Calculated properties

[SevenNet-l3i5 (machine-learned potential)] Sc2N in P-3m1: formation energy = -1.30 eV/atom
[DFT (LDA)] BaMg2As2O8 in R-3 (remark: doubtful: it includes the strain energy of another functional's geometry): formation energy = -2.48 eV/atom
[DFT (r2SCAN)] MnAsS4 in C2/m (remark: doubtful: it includes the strain energy of another functional's geometry): formation energy = -0.43 eV/atom
[PET-OMat-S (machine-learned potential)] ordered Cd0.75Hg0.25S0.5Se0.5 in R3m: formation energy = -0.51 eV/atom
[DFT-PBEsol] BaYSb in P4/nmm: formation energy = -0.84 eV/atom
[DFT-PBEsol] HfCu4Au in F-43m: formation energy = -0.29 eV/atom
[r2SCAN+D3(BJ)-ATM] Sr2HfPtO6 in C2/m (remark: doubtful: it includes the strain energy of another functional's geometry): formation energy = -2.74 eV/atom
[hybrid DFT (HSE06)] Ag3Al5 in P2/m: formation energy = -0.03 eV/atom